When a sheet of MoSeS (C2/m) (2 layers) is calculated with DFT-LDA, the ionization potential (IP) is 5.2 eV.